{"compound": "the aqueous conversion of [SiO(C7H4O3)(OH)2]²⁻ (tetrahedral, singlet, ligand bound by 1 phenolic O) to [Si(C7H4O3)(OH)4]²⁻ (trigonal bipyramidal, singlet, ligand bound by 1 phenolic O)", "system": "balanced by liquid water; ligand, in any protonation state: salicylate", "method": "LC-ωPBE-D3(BJ)/SMD//B3LYP-D4 with no outer waters", "remark": "not checked against measurements", "standard Gibbs energy change at 25 °C [kJ/mol]": 12.7}
{"compound": "aqueous conversion of [Zn(C6H8N3O2)(H2O)3]⁺ (octahedral, singlet, ligand bound by 1 amine N, 1 carboxyl O and 1 ring N, protonated at ring N) to [Zn(C6H8N3O2)(H2O)2]⁺ (square pyramidal, singlet, ligand bound by 1 amine N, 1 carboxyl O and 1 ring N, protonated at ring N)", "system": "balanced by liquid water; ligand, in any protonation state: L-histidinate", "method": "PBE0-D3(BJ)/SMD//B3LYP-D4 with no outer waters", "remark": "not checked against measurements", "standard Gibbs energy change at 25 °C [kJ/mol]": -1.6}